With B3LYP-D4/C-PCM with 12 explicit outer waters, we obtain for [Fe(CN)5(H2O)]³⁻(aq) (octahedral, singlet, ligand bound by 5 C; ligand, in any protonation state: cyanide) (remark: a species may have a lower form) a mean bond length from Fe to the ligand's C of 1.928 Å, a mean bond length from Fe to water of 2.159 Å, a number of hydrogen bonds donated to the outer waters of 2 and a number of hydrogen bonds accepted from the outer waters of 12.